1. rearranged, initially bare monoclinic ZrO2(001) surface in which 5.6 O atoms per nm² have each been replaced by 2 Cl, 1.07 nm² surface cell: r²SCAN+rVV10 (remark: a rebuilt layer, which a real surface needn't reach) initial-state mean Bader charge of the surface zirconium atoms that go on to bond 2 added Cl 2.61 e, mean net atomic charge (Bader) after modification, surface Zr with 2 added Cl neighbours 2.62 e, dbb(Zr–O), mean over intact back bonds, before modification, surface Zr bonded to 2 added Cl 2.154 Å, post-modification average Zr–O back-bond distance (unbroken bonds) at surface Zr sites with 2 added Cl 2.118 Å
2. O-covered Ir(100) at a coverage of 27.2 O atoms/nm², starting from the clean surface, 1.18 nm² surface cell: r²SCAN+rVV10 (remark: a rebuilt layer, which a real surface needn't reach) Bader charge before modification (mean), lifted surface Ir bonded to 4 added O -0.06 e, average Bader atomic charge after the modification, for lifted surface Ir bonded to 4 of the added O 1.47 e, mean length before the modification step of the back bonds to iridium that remain intact, at a lifted surface iridium atom bonded to 4 of the added oxygen atoms 2.711 Å, final (post-modification) average length of the surviving Ir–Ir back bonds of a lifted surface Ir that has gained 4 O from the added atoms 2.687 Å
3. hydroxylated α-Al2O3(1-102), with 4.1 terminal OH and 4.1 bridging OH per nm², after replacing 8.2 OH per nm² by Br, 1.22 nm² surface cell: r²SCAN+rVV10 (remark: a rebuilt layer, which a real surface needn't reach; the starting surface has a lower form) Bader charge before modification (mean), lifted surface Al bonded to 2 added Br 2.58 e, average Bader atomic charge after the modification, for lifted surface Al bonded to 2 of the added Br 2.50 e
4. restructured a-SiO2 terminated by free OH after adsorption of 4.1 HF molecules per nm², 1.45 nm² surface cell: r²SCAN+rVV10 (remark: a rebuilt layer, which a real surface needn't reach; one patch of a glass that a learned potential made) Bader charge before modification (mean), lifted surface Si bonded to 2 added F 3.35 e, average Bader atomic charge after the modification, for lifted surface Si bonded to 2 of the added F 3.38 e, d_avg of uncleaved silicon–oxygen back bonds before the surface is modified (surface Si subsequently raised and coordinated by 2 added F) 1.620 Å, ⟨d(Si–O)⟩ after modification (unbroken back bonds, lifted surface Si bound to 2 added F) 1.600 Å
5. HBr-adsorbed GaN(10-10) (surface density 4.1 HBr nm⁻², no preadsorbed species), 0.99 nm² surface cell: r²SCAN+rVV10 initial-state mean Bader charge of the surface nitrogen atoms that go on to bond 1 added H -1.59 e, mean net atomic charge (Bader) after modification, surface N with 1 added H neighbours -1.51 e, dbb(N–Ga), mean over intact back bonds, before modification, surface N bonded to 1 added H 1.858 Å, post-modification average N–Ga back-bond distance (unbroken bonds) at surface N sites with 1 added H 1.937 Å
6. O/Si0.5Ge0.5(100)-p(2×2) (buckled dimers) at 13.1 O nm⁻², from the clean surface, 1.23 nm² surface cell: r²SCAN+rVV10 (remark: a rebuilt layer, which a real surface needn't reach; one random arrangement of the alloy) Bader charge before modification (mean), lifted surface Si bonded to 3 added O 0.21 e, average Bader atomic charge after the modification, for lifted surface Si bonded to 3 of the added O 2.79 e
7. 4H-SiC(000-1), with one H on each top C atom, after adsorbing 1.0 HF per nm², 0.98 nm² cell: r²SCAN+rVV10 (remark: a rebuilt layer, which a real surface needn't reach; on the hexagonally stacked one of this polytype's two terraces) initial-state mean Bader charge of the surface silicon atoms that go on to bond 1 added F 2.91 e, mean net atomic charge (Bader) after modification, surface Si with 1 added F neighbours 3.01 e, dbb(Si–C), mean over intact back bonds, before modification, surface Si bonded to 1 added F 1.873 Å, post-modification average Si–C back-bond distance (unbroken bonds) at surface Si sites with 1 added F 1.881 Å
8. H-covered Nb(110) at a coverage of 9.8 H atoms/nm², starting from the clean surface, 0.92 nm² surface cell: r²SCAN+rVV10 initial-state mean Bader charge of the surface niobium atoms that go on to bond 2 added H -0.10 e, mean net atomic charge (Bader) after modification, surface Nb with 2 added H neighbours 0.34 e, average initial length of the Nb–Nb back bonds left unbroken by the modification, for surface Nb atoms that bond to 2 added H 2.827 Å, average backbond length to Nb after the modification for surface Nb bound to 2 of the added H (intact backbonds only) 2.848 Å
9. tetragonal SrTiO3(001) (SrO termination), clean at the outset, after O→Cl exchange of 5.0 O per nm² with 2 Cl per O removed, 1.21 nm² surface cell: r²SCAN+rVV10 (remark: a rebuilt layer, which a real surface needn't reach) initial-state mean Bader charge of the surface titanium atoms that go on to bond 1 added Cl 2.32 e, mean net atomic charge (Bader) after modification, surface Ti with 1 added Cl neighbours 2.29 e, dbb(Ti–O), mean over intact back bonds, before modification, surface Ti bonded to 1 added Cl 1.957 Å, post-modification average Ti–O back-bond distance (unbroken bonds) at surface Ti sites with 1 added Cl 1.927 Å
10. HBr-treated bixbyite Y2O3(111) (bare before treatment, 6.2 HBr/nm² adsorbed), 1.94 nm² surface cell: r²SCAN+rVV10 (remark: a rebuilt layer, which a real surface needn't reach) Bader charge before modification (mean), lifted surface O bonded to 2 added H -1.48 e, average Bader atomic charge after the modification, for lifted surface O bonded to 2 of the added H -1.22 e
11. β-Si3N4(10-10) slab, initially unpassivated, carrying adsorbed hydrogen at an areal density of 13.6 atoms/nm², 1.32 nm² surface cell: r²SCAN+rVV10 (remark: a rebuilt layer, which a real surface needn't reach) initial-state mean Bader charge of the surface silicon atoms that go on to bond 1 added H 3.13 e, mean net atomic charge (Bader) after modification, surface Si with 1 added H neighbours 3.12 e, dbb(Si–N), mean over intact back bonds, before modification, surface Si bonded to 1 added H 1.698 Å, post-modification average Si–N back-bond distance (unbroken bonds) at surface Si sites with 1 added H 1.736 Å
12. initially bare NiAl(110), after adsorbing 8.7 O per nm², 0.92 nm² cell: r²SCAN+rVV10 (remark: a rebuilt layer, which a real surface needn't reach) initial-state mean Bader charge of the surface aluminum atoms that go on to bond 1 added O 1.51 e
13. HCl-adsorbed Cu2O(111) (surface density 4.8 HCl nm⁻², no preadsorbed species), 1.24 nm² surface cell: r²SCAN+rVV10 (remark: a rebuilt layer, which a real surface needn't reach) initial-state mean Bader charge of the surface copper atoms that go on to bond 1 added Cl 0.51 e, mean net atomic charge (Bader) after modification, surface Cu with 1 added Cl neighbours 0.51 e, mean length of the intact back bonds to Cu, O before the modification (surface Cu bonded to 1 Cl of the added atoms) 2.422 Å, mean length of the intact back bonds to Cu, O after the modification (surface Cu bonded to 1 Cl of the added atoms) 2.584 Å
14. initially bare rutile GeO2(110), after replacing 3.7 O per nm² by S, 1.07 nm² surface cell: r²SCAN+rVV10 (remark: a rebuilt layer, which a real surface needn't reach; sensitive to the slab's thickness) Bader charge before modification (mean), lifted surface Ge bonded to 2 added S 2.55 e, average Bader atomic charge after the modification, for lifted surface Ge bonded to 2 of the added S 1.47 e
15. S-covered Cu(100) at a coverage of 1.0 S atoms/nm², starting from the clean surface, 1.01 nm² surface cell: r²SCAN+rVV10 initial-state mean Bader charge of the surface copper atoms that go on to bond 1 added S -0.02 e, mean net atomic charge (Bader) after modification, surface Cu with 1 added S neighbours 0.15 e, average initial length of the Cu–Cu back bonds left unbroken by the modification, for surface Cu atoms that bond to 1 added S 2.499 Å, average backbond length to Cu after the modification for surface Cu bound to 1 of the added S (intact backbonds only) 2.540 Å
16. initially clean hexagonal La2O3(0001) slab in which 0.8 O nm⁻² have each been replaced by 2 F, 1.20 nm² surface cell: r²SCAN+rVV10 initial-state mean Bader charge of the surface lanthanum atoms that go on to bond 1 added F 2.09 e, mean net atomic charge (Bader) after modification, surface La with 1 added F neighbours 2.11 e, dbb(La–O), mean over intact back bonds, before modification, surface La bonded to 1 added F 2.552 Å, post-modification average La–O back-bond distance (unbroken bonds) at surface La sites with 1 added F 2.550 Å
17. AlN(0001), with OH on three in four of the top Al atoms and H2O on the rest, after adsorbing 4.0 HCl per nm², 1.00 nm² cell: r²SCAN+rVV10 (remark: a rebuilt layer, which a real surface needn't reach; the polar slab has an unscreened field; the starting surface has a lower form) Bader charge before modification (mean), lifted surface O bonded to 1 added H -1.43 e, average Bader atomic charge after the modification, for lifted surface O bonded to 1 of the added H -1.21 e
18. initially clean Si(111)-(2×2) adatom–rest-atom surface after adsorption of 10.4 Cl atoms per nm², 1.53 nm² surface cell: r²SCAN+rVV10 (remark: a rebuilt layer, which a real surface needn't reach) initial-state mean Bader charge of the surface silicon atoms that go on to bond 1 added Cl 0.02 e, mean net atomic charge (Bader) after modification, surface Si with 1 added Cl neighbours 0.70 e, average initial length of the Si–Si back bonds left unbroken by the modification, for surface Si atoms that bond to 1 added Cl 2.388 Å, average backbond length to Si after the modification for surface Si bound to 1 of the added Cl (intact backbonds only) 2.350 Å
19. HF-treated MoO3(010) (alpha phase, bare before treatment, 5.4 molecules adsorbed per nm²), 1.29 nm² surface cell: r²SCAN+rVV10 (remark: a rebuilt layer, which a real surface needn't reach; the slab may be too thin) Bader charge before modification (mean), lifted surface O bonded to 3 added H -1.05 e, average Bader atomic charge after the modification, for lifted surface O bonded to 3 of the added H -1.19 e
20. S-covered Al(100) at a coverage of 0.8 S atoms/nm², starting from the clean surface, 1.27 nm² surface cell: r²SCAN+rVV10 initial-state mean Bader charge of the surface aluminum atoms that go on to bond 1 added S 0.00 e, mean net atomic charge (Bader) after modification, surface Al with 1 added S neighbours 0.53 e, average initial length of the Al–Al back bonds left unbroken by the modification, for surface Al atoms that bond to 1 added S 2.839 Å, average backbond length to Al after the modification for surface Al bound to 1 of the added S (intact backbonds only) 2.944 Å